First-principles data

HSE06 predicts that Ni_Ge in rutile germanium dioxide [P42/mnm] (charge -2, spin 1, about D2h symmetry, nucleus: Ge with 6 O at 1.80 to 1.93 Å, 3.43 Å from the atom with the most spin, mean of 4 alike) (remark: the isotropic part lacks core polarization) has a ⁷³Ge hyperfine principal value A_1 (ordered by increasing magnitude) of -1.83 MHz, a principal HFCC A(⁷³Ge), intermediate in magnitude of -1.90 MHz and a largest-magnitude principal value of the ⁷³Ge hyperfine tensor of -2.18 MHz.

HSE06 gives Co_Ge in germanium (at the measured lattice, charge 0, spin 1/2, about C3v symmetry, nucleus: Ge with 4 Ge at 2.45 Å, 6.18 Å from the atom with the most spin, mean of 3 alike) (remark: may be spin-contaminated; the isotropic part lacks core polarization) a ⁷³Ge hyperfine principal value A_1 (ordered by increasing magnitude) of -5.28 MHz, a principal HFCC A(⁷³Ge), intermediate in magnitude of -7.58 MHz and a largest-magnitude principal value of the ⁷³Ge hyperfine tensor of -7.61 MHz.

HSE06 gives Mn_i in zinc-blende Si0.5Ge0.5 (an ordered alloy, charge +2, spin 5/2, about Td symmetry, nucleus: Ge with 4 Si at 2.40 to 2.47 Å and 1 Mn at 2.83 Å, 2.83 Å from the atom with the most spin, mean of 6 alike) (remark: the isotropic part lacks core polarization) a ⁷³Ge hyperfine principal value A_1 (ordered by increasing magnitude) of -1.48 MHz, a principal HFCC A(⁷³Ge), intermediate in magnitude of -1.56 MHz and a largest-magnitude principal value of the ⁷³Ge hyperfine tensor of -3.04 MHz.